compound  space group  case  functional  remark  result
TlYTe4  P4/nmm  -  r2SCAN+rVV10  -  bulk modulus 39 GPa
Li2Ti3N4  R-3m  (0001)-oriented surface  r2SCAN meta-GGA  -  surface energy 0.27 J/m²
ReIrB  P63mc  -  r2SCAN meta-GGA  -  density 18.15 g/cm³; energy above competing phases 140 meV/atom; cohesive energy 7.17 eV/atom; states at Fermi level 0.41 per eV per atom
CaP3NOF18  P1  -  r2SCAN+rVV10  -  density 2.78 g/cm³; energy above competing phases 0 meV/atom; cohesive energy 4.28 eV/atom
K8Pd6Se13  R-3m  -  r2SCAN meta-GGA  -  energy of formation -0.82 eV per atom
Ti3Nb9AlSb3  R3  -  r2SCAN+rVV10  -  density 7.96 g/cm³; energy above competing phases 23 meV/atom; cohesive energy 5.84 eV/atom; states at Fermi level 1.21 per eV per atom
Hg2VO3  P-1  -  r2SCAN meta-GGA  -  shear modulus 15 GPa; Young's modulus 39 GPa
Zn5Si3P6Te2  I-43m  -  r2SCANh, of the electrons alone, at long wavelengths  -  birefringence 0.000; refractive index 2.990
Y5Si3  P63/mcm  -  r2SCAN+rVV10  -  net moment 0.00 μB per atom
LaBO3  Pnma  -  HSE06 hybrid DFT  -  calculated least direct gap 6.72 eV; calculated band gap with spin-orbit coupling 6.68 eV
Li6CuB4O10  P-1  -  r2SCAN+U  -  energy of formation -2.41 eV per atom
Li2IrAs  F-43m  -  r2SCAN meta-GGA  -  shear modulus 33 GPa; Young's modulus 91 GPa
Tl3FeS4  C2  -  r2SCAN meta-GGA  the magnetic order is undecided  net moment 0.00 μB per atom
HfSBr  R3m  -  r2SCAN+rVV10  -  contrast of the reflectance between polarisations at 633 nm 7 points
Ta3Tc  P4/mmm  -  r2SCAN meta-GGA  -  energy of formation -0.32 eV per atom
Nb2CuAl5  P4/mmm  -  r2SCAN meta-GGA  -  energy of formation -0.30 eV per atom
Ti4NbN4  I4/m  spin-orbit: if heavy  r2SCAN with the coupling to phonons  -  Sommerfeld coefficient γ in r2SCAN, with any correction for spin-orbit coupling 13.27 mJ/(mol K²)
GeTe2  P-3m1  (01-12) surface  DFT (PBEsol)  -  work function 4.61 eV
KTlRe2O8  Pmn21  -  r2SCAN meta-GGA  -  energy of formation -1.84 eV per atom
Na2CuO2  Immm  -  r2SCAN+U  -  density 3.62 g/cm³; energy above competing phases 16 meV/atom
CaScHf4Pt4Cu2Sn5Sb  P3m1  -  r2SCAN meta-GGA  -  density 10.49 g/cm³; energy above competing phases 34 meV/atom; cohesive energy 5.42 eV/atom
Sc2Al4C5  R-3m  -  r2SCAN meta-GGA  -  volume 11.9 Å³ per atom
Ta6InSb  Pm-3  (312)-oriented surface  DFT (PBEsol)  -  surface energy 2.25 J/m²
CuAuGa2Te4  Pc  -  r2SCAN meta-GGA  -  density 6.62 g/cm³; energy above competing phases 24 meV/atom; cohesive energy 3.05 eV/atom